[rev-vdW-DF2] AlB3N4 in P-6m2: unit cell dimension a = 2.710 Å, cell length c = 13.50 Å, mass density = 2.233 g/cm3, ⟨d_NN⟩ = 1.565 Å
[r2SCAN+D3(BJ)] MoTe4Br in P-1, at 4 GPa: unit cell dimension a = 6.719 Å, lattice parameter b = 7.482 Å, cell length c = 7.471 Å, mass density = 7.033 g/cm3, ⟨d_NN⟩ = 2.738 Å, shortest Br–neighbor distance in the first coordination shell = 2.910 Å
[PBEsol] FeCo2NiB2 in Fmm2: unit cell dimension a = 4.160 Å, lattice parameter b = 7.051 Å, cell length c = 6.950 Å, mass density = 8.277 g/cm3, ⟨d_NN⟩ = 2.102 Å, shortest B–neighbor distance in the first coordination shell = 2.080 Å
[PBE] Sb6SSe2Te6, sheet: unit cell dimension a = 7.286 Å, ⟨d_NN⟩ = 2.933 Å, thickness between the outermost atoms = 7.298 Å